Simulation summary

compound & symmetry & case & measured & theory & result \\
\hline
D019 Mn₃Ga & P6₃/mmc & - & - & DFT (r2SCAN) & bulk modulus 86 GPa \\
Sc2S3 & C2/m & - & Sc2S3 (Fddd): band gap 2.8 eV & r²SCAN+rVV10 & computed band gap 1.23 eV \\
Y₃CuO₅ & P2₁/m & - & - & DFT (r2SCAN) & energy of formation -3.24 eV/atom \\
Fe₃Rh₄In & P4/mmm & double counting: fixed, bands: r2scan, kelvin: 600 & - & r²SCAN+DMFT at 600 K with a fixed double counting & magnetic ions' share of the states at the poorer edge of the gap by DMFT, taken as 0 if there is no gap or a wide band sets it 0.00 %; mean lasting moment of the Fe atoms by DMFT 2.86 μB \\
Ti₂ReCo & Fm3̄m & - & - & DFT (r2SCAN) & energy of formation -0.45 eV/atom \\
BaSrCrRuO6 & P3m1 & - & - & DFT (r2SCAN) & net moment 0.00 μB/atom \\
MnPd₄Ag & P4/mmm & - & - & DFT (r2SCAN) & density 10.68 g/cm³; energy above competing phases 9 meV/atom; cohesive energy 4.01 eV/atom; states at Fermi level 0.63 per eV per atom \\
(101̄2)-oriented Sc₂Ni₃Si surface & P6₃/mmc & ISPIN = 1 & - & DFT (r2SCAN) & surface energy 1.87 J/m2 \\
Be2Ni5Mn4Al2Ge5O24 & P1 & - & - & DFT (r2SCAN) & density 5.22 g/cm³; energy above competing phases 58 meV/atom; cohesive energy 5.26 eV/atom \\
VFe₃Al₄ & I4/mmm & - & - & DFT (r2SCAN) & density 5.10 g/cm³; cohesive energy 4.34 eV/atom; states at Fermi level 0.382 per eV per atom \\
MnMoN & Pmn2₁ & - & - & DFT-PBEsol & net moment 0.00 μB/atom \\
Ni₂InGaO₅ & Cmcm & - & - & r²SCAN+U & largest atomic moment 1.68 μB; magnetisation 0.00 T; lead of parallel spins over the best other order -7 meV per magnetic atom \\